Task: estimate the r²SCAN+rVV10, from the Fermi surface result for Au2Cu3 in #139.
Answer: mean plasma frequency 8.18 eV

Task: estimate the HSE06 result for InO6RhTe in #102.
Answer: net magnetic moment 0.00 μB/atom

Task: estimate the r2SCAN result for BeLa2O4 in #14 (temperature: 300).
Answer: lattice thermal conductivity along c at 300 K by the Boltzmann equation in r2SCAN 1.91 W/(m K)

Q: What does r²SCAN+rVV10 give for CuAu-I ordered InGaAs2 in P-4m2?
A: The density is 5.50 g/cm³, the energy above competing phases is 23 meV/atom and the cohesive energy is 3.32 eV/atom.

Task: estimate the r2SCAN result for AlCsS2 in #15 (temperature: 300).
Answer: lattice thermal conductivity along c at 300 K by the Boltzmann equation in r2SCAN 0.78 W/(m K)

Q: What does r²SCAN+rVV10 give for I2InRb in #62?
A: The bulk modulus is 12 GPa.

Q: What does r²SCAN+rVV10 give for NaLiCdTe2 in P3m1?
A: The shear modulus is 14.2 GPa and the Young's modulus is 36.4 GPa.

Task: estimate the r²SCAN+rVV10 result for BiGeSe3 in #160.
Answer: density 6.79 g/cm³, energy above competing phases 114 meV/atom, cohesive energy 3.19 eV/atom and states at Fermi level 0.57 per eV per atom

Q: What does r2SCAN give for the (201) surface plane of N3Ti4 in #65?
A: The surface energy is 1.69 J/m2.

Task: estimate the r2SCAN result for Bi2CaO4 in #15.
Answer: formation energy -1.88 eV/atom

Q: What does r²SCAN+U give for MnO4Pt in #18?
A: The lead of parallel spins over the best other order is -17 meV per magnetic atom.

Task: estimate the DD-RSH-CAM with spin-orbit coupling result for ordered BeTe0.5Se0.5 in #33.
Answer: theoretical excess of the least direct gap over the band gap by DD-RSH-CAM 0.02 eV

Q: What does r2SCAN give for B3CNa in #62?
A: The net magnetic moment is 0.00 μB/atom.

Q: What does phonons alone in r²SCAN, at 300 K give for ClCsRb in #160 (spin-orbit: if heavy)?
A: The phonon-limited resistivity at 300 K in r2SCAN, with any correction for spin-orbit coupling is 12.94 μΩ cm and the mean free path of electrons at 300 K in r2SCAN, with any correction for spin-orbit coupling is 46.2 nm.

Q: What does r²SCAN+U give for O4SmV in #14?
A: The density is 5.67 g/cm³ and the energy above competing phases is 50 meV/atom.

Q: What does r²SCAN+rVV10 give for K3O14V5 in #2?
A: The density is 3.06 g/cm³, the energy above competing phases is 22 meV/atom and the cohesive energy is 5.61 eV/atom.

Q: What does Boltzmann transport at a constant relaxation time (r²SCAN's bands fitted to HSE06's, with spin-orbit coupling) give for Co5Ge5Li3Ta2Ti3 in #160 (temperature: 600, bands: hse06, doping: 21)?
A: The Seebeck coefficient with 10²¹ electrons per cm³ at 600 K from the bands alone is -178 μV/K, the conductivity mass with 10²¹ electrons per cm³ at 600 K is 3.55 mₑ, the complexity factor with 10²¹ electrons per cm³ at 600 K is 1.2, the peak power factor with electrons at 600 K for 10 fs is 25.1 μW/(cm K²), the peak power factor with electrons at 600 K for 10 fs along the best axis is 36.8 μW/(cm K²) and the ratio of the best axis's peak power factor with electrons at 600 K to the worst axis's at that doping is 17.9.

Task: estimate the r²SCAN+rVV10 result for the (112) surface plane of Cu6Ga5Mn13Te24 in #21.
Answer: surface energy 0.56 J/m2

Task: estimate the r2SCAN result for the (102) surface plane of Cr2O5Si in #141.
Answer: surface energy 2.04 J/m2

Q: What does r²SCAN+rVV10 with independent particles and HSE06's gap, where absorption reaches 1 per μm give for DyHS in P-6m2 (remark: by direct transitions alone, 0.63 eV above the indirect gap)?
A: The photon energy at which absorption reaches 1 per μm is 3.04 eV.

Task: estimate the r2SCAN result for BLuO3 in #190.
Answer: density 6.34 g/cm³, energy above competing phases 73 meV/atom and cohesive energy 7.07 eV/atom
Experiment gives BLuO3 (phase not stated) a density of 6.9 g/cm³.

Task: estimate the a learned potential, on a structure that the potential relaxed and DFT didn't result for Ba3GaN3H2 in P21.
Answer: volume by a learned potential, on a structure that it relaxed and DFT didn't 17.98 Å³ per atom, formation energy by a learned potential, on a structure that it relaxed and DFT didn't -0.651 eV per atom and energy above rivals by a learned potential, on a structure that it relaxed and DFT didn't 29 meV per atom

Q: What does HSE06 give for Ge5Sb2Te8 in #164?
A: The theoretical band gap is 0.52 eV.

Q: What does r2SCAN give for MgGeAsP in I212121?
A: The density is 3.61 g/cm³, the energy above competing phases is 13 meV/atom and the cohesive energy is 3.34 eV/atom.